Compound & System & Functional & Remark & ¹⁷O quadrupolar coupling constant C_Q [MHz] \\
\hline
InGaZnO₄ in the amorphous phase & O atom (bonded to 2 In and 2 Zn; 3.56 Å from the defect) at an O vacancy holding two H (charge +2; as one H on metal and a hydroxyl; the missing O was bonded to 3 In and 1 Zn; nearest metals Zn at 1.7 Å, In at 2.2 Å, In at 2.3 Å, In at 2.5 Å and Zn at 3.0 Å) & HSE06 on r²SCAN geometries & such values missed their lab check; a learned potential made the glass & -2.63 \\